First-principles data

Ga$_2$InSc$_4$N$_7$ (I4mm, tetragonal); LAK (remark: doubtful: it includes the strain energy of another functional's geometry); E$_f$ -1.18 eV per atom
Mg$_2$Sr$_3$ (P4/mmm, tetragonal); hybrid DFT (HSE06) (remark: doubtful: it includes the strain energy of another functional's geometry); E$_f$ -0.04 eV per atom